DFT results

* reaction Rh(acac)(CO)2* → Rh(CH3C(O)CHC(CH2)O)(CO)2* + H* on Rh(111) precovered with 1.3 acac per nm², 1.57 nm² cell, acac: acetylacetonate: RPBE//rev-vdW-DF2 forward activation barrier from the adsorbed reactant 0.63 eV, transition-state energy relative to the gas-phase reactant 0.41 eV, change in apparent activation energy relative to the clean surface, both measured from the gas phase 0.66 eV
* reaction CH3CH2CH2C* → CH3CH2CHC* + H* on Si-terminated ZrSi2(021) (axes c < a < b): r2SCAN+rVV10//rev-vdW-DF2 (remark: the same calculation in rev-vdW-DF2 missed its lab check) forward activation barrier from the adsorbed reactant 0.86 eV